When a free-standing fluorite-type CeO<sub>2</sub> (Fm-3m) nanosheet with (111) faces and 5 cation layers (double-sided H<sub>2</sub>O adsorption, 7 per side per 51 Å² cell) is calculated with one-shot HSE06 on r2SCAN+rVV10 orbitals and geometries (remark: not checked against measurements), the energy relative to the bulk cubic (fluorite, Fm-3m) phase and free H2O at 0 K is -168.1 meV per cation.